We ran r2SCAN+rVV10 on a slab model of the monoclinic ZrO2 (001) surface (P21/c, free-standing, 6 cation layers) (2×1, no adsorbates, 2 Nd_Zr + 1 V_O / 54 Å², dopants mid-film) (remark: not checked against measurements; the doped film is only metastable) and found that its average effective coordination number (ECN) of neodymium atoms is 7.1, its average nearest-neighbor bond length of Nd is 2.407 Å, its mean Bader charge qB of neodymium is 2.17 e, its shortest Nd–Nd distance is 4.90 Å, its min. V_O–Nd spacing is 2.19 Å and its average change in host bond vectors far from the dopant sites is 0.15 Å.